First-principles data

## Si-N cleavage reaction in the SiN_x wet etch by aqueous HF (model cluster Si(NH2)2F-NHSiH3), 2 additional explicit water molecules, 1 M etchant, associative mechanism
ωB97M-V/SMD//B3LYP-D4 results
remark: this method missed its lab check; probably overstates the barrier, as another protonated group would leave first; ωB97M-V's Si-N barriers are far below those from measured etch rates
largest free energy barrier at 25 °C measured from the reactants or any preceding minimum: 60.1 kJ mol⁻¹
log10 of the per-bond transition state theory rate in s⁻¹ at 25 °C in 1 M etchant: 2.3

## Si-H oxidation step for SiGe in aqueous PAA (peracetic acid) modeled with the SiH2(GeH3)-H cluster, stepwise oxidative pathway, 1 M etchant, 3 added explicit waters
PBE0-D3(BJ)/SMD//B3LYP-D4 results
remark: this method missed its lab check
largest free energy barrier at 25 °C measured from the reactants or any preceding minimum: 115.8 kJ mol⁻¹
log10 of the per-bond transition state theory rate in s⁻¹ at 25 °C in 1 M etchant: -7.5

## Si–Si oxidation by HO2⁻(aq) in silicon modeled as the SiH(SiH3)F-SiH3 cluster, 3 addl. explicit H2O, 1 M etchant, alt. path (not lowest found), stepwise oxidation
LC-ωPBE-D3(BJ)/SMD//B3LYP-D4 results
remark: this method missed its lab check; rough, as a constrained structure stands in for a saddle
largest free energy barrier at 25 °C measured from the reactants or any preceding minimum: 49.1 kJ mol⁻¹

## the aqueous cleavage of the Al-F bond of [AlF(H2O)4-F]⁺ by F⁻, 3 further explicit waters, etchant at 1 mol/L, a path on which the metal first binds the new group
r2SCAN-D4/SMD//B3LYP-D4 results
remark: this method missed its lab check; ωB97M-V's barriers on metals are below measured ones
largest free energy barrier at 25 °C measured from the reactants or any preceding minimum: 58.1 kJ mol⁻¹
log10 of the per-bond transition state theory rate in s⁻¹ at 25 °C in 1 M etchant: 2.6